DFT results

crystal  symmetry  functional  result
hexagonal CaPd$_{2}$  P6$_{3}$/mmc  r2SCAN  electron occupation of the 4d subshell per palladium atom 9.5; mean energy of the filled palladium 4d states measured from the Fermi level -2.75 eV
rhombohedral CeZrV$_{2}$O$_{6}$  R3  r2SCAN+U  magnetic moment per atom 0.0 Bohr magnetons per atom